Simulation summary

bare TiN(100), tricarbonyl(trimethylenemethane)ruthenium adsorbed on a full inhibitor layer of butanoic acid (bound by nPrCOOH → C4H7O2* + ½ H2; 5.6 per nm²), less one molecule per cell,, 1.78 nm² cell by r²SCAN+rVV10 (remark: not checked against measurements; its electronic state is in doubt) -> molecular adsorption energy, E(surface + molecule) − E(surface) − E(molecule) -0.39 eV
amorphous HfO2 with 6.7 × 10¹⁴ F atoms/cm², MoO2Cl2 adsorbed on a full inhibitor layer of butanethiol (bound by BuSH + F* → C4H9S* + HF; 4.2 per nm²), less one molecule per cell,, supercell area of 1.19 nm² by optB88-vdW//r²SCAN+rVV10 (remark: not checked against measurements; one patch of a glass that a learned potential made; the slab has a lower form) -> molecular adsorption energy, E(surface + molecule) − E(surface) − E(molecule) -1.09 eV